{"formula": "ZrRuOsAl", "sg": "F-43m", "xc": "HSE06", "volume [Å³/atom]": 15.3}